Computed values

According to HSE06 ΔSCF on r²SCAN geometries, a Ga atom (neighbours O at 1.87, 1.88, 2.02, 2.03 and 2.09 Å; nearest metal In at 3.03 Å; 2.71 Å from the defect) at interstitial H (charge +1; as a hydroxyl; nearest metals In at 2.5 Å, In at 2.7 Å, In at 2.7 Å, Ga at 2.7 Å and Ga at 2.8 Å) in InGaZnO$_{4}$ (amorphous) (remark: not checked against measurements; a learned potential made the glass; without the cell's charged background, about 0.2 eV higher per unit of positive charge) has a Ga 2p chemical shift in binding energy, referenced to the average of all Ga sites in the defect-free film of 0.51 eV.
At the harmonic transition-state theory on r²SCAN+rVV10//rev-vdW-DF2 level, the splitting of surface-bound MoO$_{2}$Br$_{2}$ into surface-bound MoO$_{2}$Br and one bromine adatom on the (001) face of beta-Mo$_{2}$N terminated by molybdenum and nitrogen (remark: the same calculation in rev-vdW-DF2 missed its lab check on barriers; it probably has a faster way to split) shows a log10 k$_{fwd}$ (s⁻¹) at 200 °C of 10.8, a log10 k$_{fwd}$ (s⁻¹) at 300 °C of 11.1, a log10 k$_{fwd}$ (s⁻¹) at 400 °C of 11.4, a log10 of the reverse reaction rate per site in s⁻¹ at unit coverages and 300 °C of 11.7 and a log10 of the probability of reaction per surface impingement from the gas at 300 °C of 0.0.
At the LAK on r²SCAN geometries level, an In atom (bonded to 5 O at 2.07 to 2.29 Å) (the higher in coupling of 2 such) in amorphous In-Ga oxide (In:Ga = 3:1) (defect-free, quenched sample 2) (remark: such values missed their lab check, which had only other elements; a learned potential made the glass) shows a C_Q (e²qQ/h) of ¹¹⁵In of 225 MHz.
According to HSE06//r²SCAN+rVV10, fluorinated MgO(111) (13.1 bridging F/nm²) after O → 2 F exchange at 2.2 sites per nm² (surface unit cell of 0.92 nm²) (remark: a rebuilt layer, which a real surface needn't reach) has a shift of the vacuum level from the unmodified surface, relative to the potential deep in the slab of -1.44 eV.
According to dielectric-dependent r²SCAN hybrid on r²SCAN geometries, Se on N's site at the perfect basal screw dislocation in hexagonal GaN in P6$_{3}$mc, no. 186 (Burgers vector 1/3⟨11-20⟩, line along ⟨11-20⟩, core structure: shuffle set, in the middle of a six-membered ring, one defect per 12.7 Å of line) (remark: the same calculation in r2SCAN missed its lab check in Si) has a segregation energy to the dislocation for charge state +1, sign chosen so that positive means attraction of 1.20 eV.
According to r²SCAN-D4//ωB97X-D3(BJ), gaseous Zr(NEtMe)4 (name: tetrakis(ethylmethylamido)zirconium (TEMAZ)) (remark: not checked against measurements; more diffuse functions might bind the anion more; the ion is at best metastable) has an adiabatic electron affinity (EA_a) of -0.23 eV and a vertical detachment energy (VDE) of the anion of 0.23 eV.
According to rev-vdW-DF2, the band of the Si-O stretch of OH bonded to Si (mixed with the motion of the slab's own bonds; the higher in wavenumber of 2 such; one mode per cell) at the reacting site before the step O-H* + Si2Cl6 → O-Si(SiCl3)Cl2* + HCl (SiCl3 = trichlorosilyl) on OH-terminated amorphous SiO$_{2}$ (4.1 OH nm⁻²) (1.5 nm² supercell) (remark: not checked against measurements; one small patch, and a learned potential made the glass) has an integrated IR absorption intensity per cell, polarised along the surface normal of 48 km/mol.
According to DFT (LDA), perovskite SrTiO3 with 1 Zn for Ti and 2 Nb for Ti in 4 formula units (lowest arrangement found, stress-free, space group P1, pseudocubic axes a ≤ b ≤ c) (remark: not checked against measurements; omits the quantum motion that keeps real SrTiO3 non-polar; includes local shifts around the defects) has a mean polar off-centring of titanium along the a axis of 0.012 angstrom, a polar displacement parallel to b averaged over titanium sites of 0.063 angstrom and a mean polar off-centring of titanium along the c axis of 0.039 angstrom.